[Zr(C$_{4}$H$_{3}$O$_{6}$)(OH)$_{2}$(H$_{2}$O)$_{2}$]- in aqueous media, distorted pentagonal bipyramidal, singlet, ligand bound by 1 alcohol O, 1 alcohol OH and 1 carboxyl O, protonated at coordinated alcohol O; ligand, in any protonation state: L-tartrate by ωB97M-V/SMD//B3LYP-D4 with no outer waters → intrinsic atomic orbital charge on Zr 1.71 e, intrinsic atomic orbital charge on the L-tartrate ligand -2.02 e, mean intrinsic atomic orbital charge per water ligand 0.14 e, mean intrinsic atomic orbital charge per hydroxide ligand -0.48 e, intrinsic atomic orbital charge on the most positive H 0.438 e